Calculated properties

compound; space group; method; result
CuNiF₂; No. 166; r²SCAN; Curie Weiss temperature 64 K
LaScIr; P4/nmm; r²SCAN; "field gradient Vzz (Ir) 34.3 ×10²¹ V/m²; field gradient's asymmetry (Ir) 0.00; quadrupole coupling size (Ir) 677 MHz; highest NQR line (Ir) 338 MHz"
EuBi2S4; Pnma; r2SCAN+U; Curie Weiss temperature 5.2 K
demicheleite-(Br) (bismuth thiobromide); -; r2SCAN+rVV10 and r2SCAN; hole polaron mass 1.7 m_e